* S on Se's site in free-standing monolayer 2H-WSe2: HSE06 stable defect charge q (EF = midgap) 0.00 e, lone stable charge state 0.00 e
* interstitial Mo inside the layer in free-standing monolayer MoS2 (2H) under 4% biaxial tension: r²SCAN+rVV10 stable defect charge q (EF = midgap) 0.00 e